With DFT-PBEsol, we obtain for a thin (001)-oriented layer of Mg2Ag (t ≈ 10 Å, outermost Mg atoms replaced with Li) a mean distance to the nearest neighbour of 2.786 Å, a height between the outermost atoms of 8.048 Å and a distance from a replaced site to the nearest atom of the rest of the film of 2.778 Å.
Calculations on a (100) slab of PdAuSn8 [C222, No. 21] (13.2 Å thick) with DFT-PBE yield a mean distance to the nearest neighbour of 2.775 Å, a distance between the film's outermost nuclei of 12.19 Å and a shortest distance between two atoms of 2.692 Å.
With DFT-PBE, we obtain for a (100) film of PdAg3 (about 10 Å thick, with Mg for the outermost Pd) a mean distance to the nearest neighbour of 2.862 Å, a height between the outermost atoms of 8.247 Å and a distance from a replaced site to the nearest atom of the rest of the film of 2.886 Å.
With DFT-PBE, we obtain for a (100) film of Al5P3As2 (about 8 Å thick ({110} on the underlying cubic axes), with Sb for the outermost As) a mean distance to the nearest neighbour of 2.383 Å, a height between the outermost atoms of 7.399 Å and a distance from a replaced site to the nearest atom of the rest of the film of 2.641 Å.